DFT results

With LDA, we obtain for Hf5Zn (No. 123) a density of states N(E) averaged over approximately EF ± 0.2 eV of 1.221 states/eV per atom.

With r2SCAN+rVV10, we obtain for a neutral copper-on-ruthenium antisite (site 2 of 2) in Al4CuIrRu2 (No. 123) (32-atom cell, chemical potentials of the pure elements) a defect formation enthalpy ΔHf of 1.50 eV.

Calculations on the (11-20) surface plane of BaSn2SrZn2 (No. 164) (4.6 Å slab) with PBEsol yield a surface energy σ of 0.77 J m-2.

Calculations on the (10-10) surface plane of NbV5 (No. 164) (7.4 Å slab) with PET-OMat-S (machine-learned potential) yield a surface energy σ of 2.42 J m-2.